Simulation summary

Calculations on Nb substituting for Ti in V2Ti2O7 [C2/m] (1 in 6) with HSE06 hybrid DFT yield a calculated max. energy gap near EF of 1.531 eV, a calculated E_gap (HOMO-LUMO) of 0.198 eV, a total magnetization of the cell of 13 μB and a maximum local spin moment of 1.975 μB.
With r2SCAN+rVV10, we obtain for PtNi2Te3Se2S [P1] a formation enthalpy of -0.33 eV/atom.
With DFT (PBEsol), we obtain for the neutral V_Ag defect (4-fold site) in SrAg5Se4 (strontium silver selenide) [Immm] (30-atom cell) a mean outward NN displacement Δr around the defect of 0.046 Å and a largest displacement of a host atom of 0.070 Å.
Calculations on a 2D sheet of NbPdTe2 (niobium palladium telluride) [P2_1/c] (1 layer) with r2SCAN+D3(BJ) yield a formation enthalpy of -0.38 eV/atom.
Calculations on Y5Bi4S (yttrium bismuth sulfide) [I4/m] with SOGGA (remark: doubtful: it includes the strain energy of another functional's geometry) yield a formation enthalpy of -1.11 eV/atom.
Calculations on the neutral Ge_Mo defect (next to 2 Ti) in TiMo5Ge2 (titanium molybdenum germanide) [P-4m2] (32-atom cell) with HSE06 hybrid DFT yield a density of states within about 0.4 eV of the Fermi energy of 0.382 states/eV per atom.
Calculations on the Al_Ni defect (site 2 of 2) in TiWNi2Si2 (titanium tungsten nickel silicide) [P2_1/m] (1 in 8) with r2SCAN meta-GGA yield a lattice parameter a of 6.113 Å, a lattice parameter b of 3.600 Å, a lattice parameter c of 7.041 Å, an average bond length at the dopant site (4 nearest neighbors) of 2.427 Å and a volume change per atom of 1.540 %.
Calculations on Cr substituting for Au in β-Ti3Au [Pm-3n] (1 in 8) with OFR2 yield a density of states within about 0.4 eV of the Fermi energy of 1.233 states/eV per atom.